Computed values

According to r2SCAN+rVV10, monoclinic COSCl2 (space group No. 14) has a ⟨V_Bader⟩(C) of 6.8 Å3, a ⟨V_Bader⟩(O) of 18.0 Å3, a ⟨V_Bader⟩(S) of 22.7 Å3 and a ⟨V_Bader⟩(Cl) of 28.2 Å3. At the r2SCAN meta-GGA level, monoclinic GaZnAu3Cu (space group No. 11) shows an interband part of Im ε(ω) at a photon energy of 3 eV of 8.9 and an interband part of Im ε(ω) at a photon energy of 5 eV of 5.0. According to r2SCAN meta-GGA, tetragonal In8RhCa2 (space group No. 123) has an incompressibility of 55 GPa. According to r2SCAN meta-GGA, orthorhombic PtCuNaO4 (space group No. 74) has a net magnetization of 0.00 Bohr magnetons per atom. According to r2SCAN meta-GGA, Mn3Pt4Al (space group I4/mmm) has a ⟨V_Bader⟩(Mn) of 10.2 Å3, a ⟨V_Bader⟩(Pt) of 20.4 Å3 and a ⟨V_Bader⟩(Al) of 5.3 Å3. According to r2SCAN meta-GGA, Y2CoIr3P4 (space group P-4m2) has a DOS at the Fermi level of 0.41 per eV per atom. At the r2SCAN+U level, orthorhombic ordered Sr0.5Ca0.5MnO3 (space group No. 26) shows an energy above the ground-state hull of 40 meV atom⁻¹ and a theoretical density of 5.19 g cm⁻³. At the r2SCAN shifted to the HSE06 gap level, monoclinic GaAgLiF5 (space group No. 15) shows a static refractive index n(0) of 1.49, a high-frequency relative permittivity of 2.21, a n(589 nm) of 1.50, a Δn (long-wavelength limit) of 0.006, a birefringence at a wavelength of 589 nm of 0.006 and an Abbe number Vd of 78. According to r2SCAN meta-GGA, monoclinic Pu3CuCs2O12 (space group No. 12) has a dNN(Pu–O) of 1.81 Å, a dNN(Cu–O) of 1.93 Å and a dNN(Cs–O) of 3.12 Å. At the r2SCAN meta-GGA level, hexagonal Ga2Pd3Ba (space group No. 191) (remark: metallic, and in good metals electrons carry most of the heat) shows an electronic contribution to the thermal conductivity (WF law, PBEsol, 300 K) of 43 W m⁻¹ K⁻¹, a Pugh ratio (K/G) of 2.35, a longitudinal wave velocity of 4.31 km s⁻¹, a sound velocity vT (shear mode) of 2.25 km s⁻¹, an average sound velocity of 2.51 km s⁻¹, a Debye temperature (ΘD) of 279 K and a minimum lattice contribution to the thermal conductivity of 0.68 W m⁻¹ K⁻¹. According to r2SCAN + spin-orbit coupling, monoclinic CaBaGeO4 (space group No. 11) has a r2SCAN gap with SOC of 4.48 eV. At the r2SCAN+rVV10 level, monoclinic Pb5SrS6 (space group No. 12) shows an electron effective mass m* of 0.26 m_e.